Calculated properties

TiNa2Rb2O4 [I-42m, #121] by ensemble Monte Carlo (on r2SCAN's valleys corrected by HSE06) -> mean velocity of electrons over their first 50 nm at 100 kV/cm and 600 K 0.10 10⁷ cm/s, drift velocity of electrons at 100 kV/cm and 600 K 0.10 10⁷ cm/s
ZnMg2As2 [P3m1, #156] by ensemble Monte Carlo (on r2SCAN's valleys corrected by HSE06) (remark: with couplings borrowed from higher states) -> mean velocity of electrons over their first 50 nm at 100 kV/cm and 600 K 0.75 10⁷ cm/s, drift velocity of electrons at 100 kV/cm and 600 K 0.66 10⁷ cm/s
ZnAg2SiO4 [Pc, #7], bands: hse06, direction: fastest, kelvin: 600, field: 100, length: 50, screening: 0.01 by ensemble Monte Carlo (on r2SCAN's valleys corrected by HSE06, with an input set by hand) (remark: with an input chosen by hand) -> mean velocity of electrons over their first 50 nm at 100 kV/cm and 600 K 2.18 10⁷ cm/s, electron mobility along the field by Monte Carlo at 600 K 550 cm²/(V s)